Calculated properties

Compound	Space group	Theory	Mean interband ε2 from 800 to 2500 nm
Ti₂RuPd	P4/mmm	DFT-r2SCAN	34